Computed values

Pt (#225), freestanding 0.9-nm-thick (111)-oriented thin film, conduction along [1-21] at 300 K, 4 atomic planes thick by PBEsol + non-self-consistent spin-orbit coupling (remark: not checked against measurements) -> ballistic conductance per width 19.2 G₀/nm, ballistic conductance per cross-sectional area 1.65 ×10¹⁵ S/m², ratio to the bulk's ballistic conductance per area 0.928, ratio to the bulk's conductivity (at the same constant relaxation time) 0.837
Mo (#229), freestanding 0.73-nm-thick (111)-oriented thin film, 8 atomic layers thick, top surface covered by an ordered hydrogen overlayer at 5.8 atoms nm⁻², T = 300 K, current ∥ [10-1] by PBEsol on rescaled r2SCAN geometries (remark: not checked against measurements) -> ballistic conductance per width (Fermi level shifted by -0.2 eV) 5.94 G₀/nm, ballistic conductance per width (Fermi level shifted by -0.1 eV) 5.50 G₀/nm, ballistic conductance per width (Fermi level shifted by +0.1 eV) 5.02 G₀/nm, ballistic conductance per width (Fermi level shifted by +0.2 eV) 4.51 G₀/nm
TiN (#225), freestanding 0.37-nm-thick (111)-oriented thin film, 3 atomic layers, Ti-terminated on both sides, T = 300 K, transport along [10-1] by RPBE on rescaled r2SCAN geometries (remark: not checked against measurements) -> ballistic conductance per width (Fermi level shifted by -0.2 eV) 3.09 G₀/nm, ballistic conductance per width (Fermi level shifted by -0.1 eV) 4.56 G₀/nm, ballistic conductance per width (Fermi level shifted by +0.1 eV) 4.80 G₀/nm, ballistic conductance per width (Fermi level shifted by +0.2 eV) 5.22 G₀/nm
CoSi2 (#225), freestanding 0.75-nm-thick (110)-oriented thin film, conduction along [001] at 300 K, 4 atomic planes thick by RPBE on rescaled r2SCAN geometries (remark: not checked against measurements) -> ballistic conductance per width (Fermi level shifted by -0.2 eV) 6.40 G₀/nm, ballistic conductance per width (Fermi level shifted by -0.1 eV) 6.22 G₀/nm, ballistic conductance per width (Fermi level shifted by +0.1 eV) 6.90 G₀/nm, ballistic conductance per width (Fermi level shifted by +0.2 eV) 6.35 G₀/nm
TiSi2 (#70), freestanding 0.41-nm-thick (010)-oriented thin film, slab of 6 atomic planes at 300 K, two silicon-terminated surfaces, each cut 0.72 Å above the next titanium plane, current flow parallel to [100], indexed with a shortest and c longest by DFT-r2SCAN (remark: not checked against measurements; partly reconstructed from the ideal cut; very sensitive to the Fermi level) -> ballistic conductance per width 1.13 G₀/nm, ballistic conductance per cross-sectional area 0.213 ×10¹⁵ S/m², ratio to the bulk's ballistic conductance per area 0.318, ratio to the bulk's conductivity (at the same constant relaxation time) 0.101
IrAl (Pm-3m), free-standing 3.14 nm thick (100) film, 21 atomic layers, both faces Al-terminated, 300 K, current along [010] by DFT-r2SCAN (remark: not checked against measurements; magnetic here, unlike the bulk, perhaps spuriously) -> ballistic conductance per width 13.4 G₀/nm, ballistic conductance per cross-sectional area 0.331 ×10¹⁵ S/m², ratio to the bulk's ballistic conductance per area 1.03, ratio to the bulk's conductivity (at the same constant relaxation time) 0.940, share of the ballistic conductance in the majority spin channel 61 %
Ru (#194), freestanding 0.47-nm-thick (10-10)-oriented thin film, 4-atomic-layer slab, Ru termination on both sides, each cut 0.78 Å above the adjacent layer, 300 K, current ∥ [0001] by PBEsol on rescaled r2SCAN geometries (remark: not checked against measurements) -> ballistic conductance per width (Fermi level shifted by -0.2 eV) 10.9 G₀/nm, ballistic conductance per width (Fermi level shifted by -0.1 eV) 10.6 G₀/nm, ballistic conductance per width (Fermi level shifted by +0.1 eV) 12.3 G₀/nm, ballistic conductance per width (Fermi level shifted by +0.2 eV) 9.90 G₀/nm
NbAs (#109), freestanding 0.59-nm-thick (001)-oriented thin film, thickness: 4 atomic layers, termination: asymmetric (Nb on top), temperature: 300 K, transport axis: in-plane <100> with the higher conductance by RPBE on rescaled r2SCAN geometries (remark: not checked against measurements) -> ballistic conductance per width 3.56 G₀/nm, ballistic conductance per cross-sectional area 0.465 ×10¹⁵ S/m², ratio to the bulk's ballistic conductance per area 8.69, ratio to the bulk's conductivity (at the same constant relaxation time) 6.17, share of the ballistic conductance in the majority spin channel 61 %
MoSi2 (I4/mmm), free-standing 1.81 nm thick (110) film, 8 atomic layers, 300 K, current along [1-10] by PBEsol + non-self-consistent spin-orbit coupling on rescaled r2SCAN geometries (remark: not checked against measurements) -> ballistic conductance per width 6.97 G₀/nm, ballistic conductance per cross-sectional area 0.299 ×10¹⁵ S/m², ratio to the bulk's ballistic conductance per area 2.47, ratio to the bulk's conductivity (at the same constant relaxation time) 1.44
W (Im-3m), free-standing 0.67 nm thick (110) film, 3 atomic layers, with 7 O atoms/nm² adsorbed in an ordered layer on the top face, 300 K, current along [1-1-1] by RPBE on rescaled r2SCAN geometries (remark: not checked against measurements) -> ballistic conductance per width 8.01 G₀/nm, ballistic conductance per cross-sectional area 0.914 ×10¹⁵ S/m², ratio to the bulk's ballistic conductance per area 1.06, ratio to the bulk's conductivity (at the same constant relaxation time) 0.599, ratio to the clean film's ballistic conductance (along the same crystal direction) 0.662
VSi2 (#180), freestanding 0.63-nm-thick (0001)-oriented thin film, conduction along [10-10] at 300 K, 3 atomic planes thick by PBEsol on rescaled r2SCAN geometries (remark: not checked against measurements) -> ballistic conductance per width (Fermi level shifted by -0.2 eV) 4.45 G₀/nm, ballistic conductance per width (Fermi level shifted by -0.1 eV) 3.90 G₀/nm, ballistic conductance per width (Fermi level shifted by +0.1 eV) 4.21 G₀/nm, ballistic conductance per width (Fermi level shifted by +0.2 eV) 4.82 G₀/nm
PtAl (P213), free-standing 0.69 nm thick (110) film, 12 atomic layers, both faces Al-terminated and cut 0.65 Å above the next Al/Pt layer, 300 K, current along [001] by PBEsol on rescaled r2SCAN geometries (remark: not checked against measurements) -> ballistic conductance per width (Fermi level shifted by -0.2 eV) 4.79 G₀/nm, ballistic conductance per width (Fermi level shifted by -0.1 eV) 4.41 G₀/nm, ballistic conductance per width (Fermi level shifted by +0.1 eV) 4.71 G₀/nm, ballistic conductance per width (Fermi level shifted by +0.2 eV) 4.09 G₀/nm